Calculations on TiW7 (101) (space group P4/mmm, No. 123) with r2SCAN yield a surface energy of 3.74 J/m². With r2SCAN, we obtain for Ta2VO6 (space group P42/mnm) a ρ_calc of 8.15 g/cc, an E_hull (compound itself excluded from the hull) of -46 meV atom⁻¹ and a cohesive energy of the solid of 7.15 eV per atom. With r2SCAN, we obtain for the (10-12) surface of Ti3NbAl2 (space group P-3m1) a surface energy of 2.05 J/m². With HSE06, we obtain for calcite LuBO3 (space group R-3c) a calculated smallest direct gap of 7.28 eV, a calculated electronic band gap Eg with SOC included of 6.90 eV, a ρ_calc of 6.83 g/cc and an E_hull (compound itself excluded from the hull) of 18 meV atom⁻¹. Experimentally, LuBO3 (phase not stated) has a density of 6.9 g/cm³. With r2SCAN, we obtain for Ni5Be4Zn (space group P4/mmm, No. 123) a ΔHf of -0.42 eV per atom. With r2SCAN, we obtain for V2SiO5 (space group Fddd) a maximum magnetic moment on an individual atom of 1.43 μ_B, a Js of 0.00 T and an energy gain of the FM state over the most stable alternative spin configuration of -73 meV per magnetic atom. With r2SCAN+rVV10, we obtain for Hf2In (310) (space group I4/mcm, No. 140) a vacuum work function of 3.79 eV. With r2SCAN, we obtain for ZnInGaO4 (space group R3m, No. 160) a ρ_calc of 6.37 g/cc, an E_hull (compound itself excluded from the hull) of 23 meV atom⁻¹ and a cohesive energy of the solid of 4.43 eV per atom. As measured, ZnInGaO4 (R-3m) has a density of 6.1 g/cm³ (single crystal, epitaxial film, X-ray reflectivity). Calculations on In2SnTe (space group I-42d, No. 122) with HSE06+D3 yield a calculated energy gap of 0.54 eV. With HSE06, we obtain for monoclinic Gd2W3O12 a calculated energy gap of 5.23 eV. With r2SCAN, we obtain for Ti5Ni2Zn4 (space group I4/mmm, No. 139) a ρ_calc of 6.44 g/cc, an E_hull (compound itself excluded from the hull) of 73 meV atom⁻¹, a cohesive energy of the solid of 3.77 eV per atom and an electronic DOS g(EF) of 0.75 per eV per atom. Calculations on LiNO3 (space group R-3c, No. 167) with r2SCAN+rVV10 yield a ρ_calc of 2.48 g/cc, an E_hull (compound itself excluded from the hull) of -281 meV atom⁻¹ and a cohesive energy of the solid of 4.06 eV per atom. Measurements on LiNO3 (R-3c) find a density of 2.38 g/cm³ (given as specific gravity). Calculations on Y8TcSi7O28 (space group P1, No. 1) with r2SCAN yield a K0 of 138 GPa. With r2SCAN, we obtain for Y2Ta3Ge4 (100) (space group P2_1/c, No. 14) a r2SCAN E_ads(H2O, molecular) of -1.02 eV. With HSE06, we obtain for Ge4Sb2Te7 (space group R-3m) a calculated smallest direct gap of 0.59 eV and a calculated electronic band gap Eg with SOC included of 0.32 eV. Calculations on TiSeI (100) (space group P2_1/m, No. 11) with r2SCAN+rVV10 yield a vacuum work function of 4.72 eV.